1L-PdS₂/1L-SnSe₂ was studied in r2SCAN+rVV10 with HSE06 band edges, where its conduction band discontinuity ΔEc (positive if higher in PdS₂) equals 1.060 eV.
1L-BiOBr/1L-In2Se3-oct was studied in r2SCAN+rVV10 with HSE06 band edges, where its conduction band discontinuity ΔEc (positive if higher in BiOBr) equals 0.536 eV.
1L-MoSi₂N₄/1L-ZrSeS was studied in r2SCAN+rVV10 with HSE06 band edges, where its conduction band discontinuity ΔEc (positive if higher in MoSi₂N₄) equals 1.328 eV.
Within r2SCAN+rVV10 with HSE06 band edges, 1L-PtSTe/1L-PtTe₂ is found to have a conduction band discontinuity ΔEc (positive if higher in PtSTe) of 0.077 eV.
Within r2SCAN+rVV10 with HSE06 band edges, 1L-WTeS/1L-PtSeS is found to have a conduction band discontinuity ΔEc (positive if higher in WTeS) of 0.214 eV.
Within r2SCAN+rVV10 with HSE06 band edges, PtTe2 on PdSe2 is found to have a conduction band discontinuity ΔEc (positive if higher in PtTe₂) of -0.283 eV.
Within r2SCAN+rVV10 with HSE06 band edges, 1L-SnSe/1L-BiOI (remark: unreliable, as it has next to no gap) is found to have a conduction band discontinuity ΔEc (positive if higher in SnSe) of 1.607 eV.
1L-ZrNCl/1L-GeSe was studied in r2SCAN+rVV10 with HSE06 band edges (remark: unreliable, as it has next to no gap), where its conduction band discontinuity ΔEc (positive if higher in ZrNCl) equals -1.358 eV.
Within r2SCAN+rVV10 with HSE06 band edges, PtSTe on phosphorene is found to have a conduction band discontinuity ΔEc (positive if higher in PtSTe) of -0.012 eV.
ZrSeS on MoTeSe was studied in r2SCAN+rVV10 with HSE06 band edges, where its conduction band discontinuity ΔEc (positive if higher in ZrSeS) equals -0.657 eV.
1L-Mo₀.₇₅W₀.₂₅Te₂/1L-MoSeTe was studied in r2SCAN+rVV10 with HSE06 band edges, where its conduction band discontinuity ΔEc (positive if higher in Mo₀.₇₅W₀.₂₅Te₂) equals -0.242 eV.
Within r2SCAN+rVV10 with HSE06 band edges, 1L-MoSeS/1L-WSeTe is found to have a conduction band discontinuity ΔEc (positive if higher in MoSeS) of -1.089 eV.
1L-WSi₂N₄/1L-WSeS was studied in r2SCAN+rVV10 with HSE06 band edges, where its conduction band discontinuity ΔEc (positive if higher in WSi₂N₄) equals 1.042 eV.
1L-GeS/1L-GaS was studied in r2SCAN+rVV10 with HSE06 band edges, where its conduction band discontinuity ΔEc (positive if higher in GeS) equals 0.424 eV.
1L-HfS₂/1L-WSe₂ was studied in r2SCAN+rVV10 with HSE06 band edges, where its conduction band discontinuity ΔEc (positive if higher in HfS₂) equals -1.325 eV.
Within r2SCAN+rVV10 with HSE06 band edges, 1L-WSi₂N₄/1L-MoSi₂N₄ is found to have a conduction band discontinuity ΔEc (positive if higher in WSi₂N₄) of 0.628 eV.
Within r2SCAN+rVV10 with HSE06 band edges, 1L-MoTeSe/1L-PtTeSe is found to have a conduction band discontinuity ΔEc (positive if higher in MoTeSe) of 0.289 eV.
1L-WSTe/1L-HfNBr was studied in r2SCAN+rVV10 with HSE06 band edges, where its conduction band discontinuity ΔEc (positive if higher in WSTe) equals 1.102 eV.
1L-SnS/1L-WSi₂N₄ was studied in r2SCAN+rVV10 with HSE06 band edges, where its conduction band discontinuity ΔEc (positive if higher in SnS) equals 0.097 eV.
1L-PtSeTe/1L-WSeS was studied in r2SCAN+rVV10 with HSE06 band edges, where its conduction band discontinuity ΔEc (positive if higher in PtSeTe) equals 0.215 eV.
Within r2SCAN+rVV10 with HSE06 band edges, 1L-ZrSeS/1L-MoSe₂ is found to have a conduction band discontinuity ΔEc (positive if higher in ZrSeS) of -1.015 eV.
Within r2SCAN+rVV10 with HSE06 band edges, InSe on HfNI is found to have a conduction band discontinuity ΔEc (positive if higher in InSe) of -0.180 eV.
Within r2SCAN+rVV10 with HSE06 band edges, 1L-PtS₂/1L-WS₂ is found to have a conduction band discontinuity ΔEc (positive if higher in PtS₂) of -0.454 eV.
Within r2SCAN+rVV10 with HSE06 band edges, 1L-Mo₀.₂₅W₀.₇₅Te₂/1L-WSeS is found to have a conduction band discontinuity ΔEc (positive if higher in Mo₀.₂₅W₀.₇₅Te₂) of 0.338 eV.